1. Cl_O in a-InGaZnO4 (cooling rate 270 K/ps), at an O site with original bond lengths of 1.89, 1.95 and 2.10 Å (Zn–O) and 2.17 Å (In–O): DD-PBE0 (remark: a learned potential made the glass; not checked against measurements; one site in one model; includes a lasting rearrangement of the glass) Fermi level, counted upwards from the conduction band minimum, at which the ion takes two electrons and parts into a neutral O vacancy and a distant ion (charge +1) 0.47 eV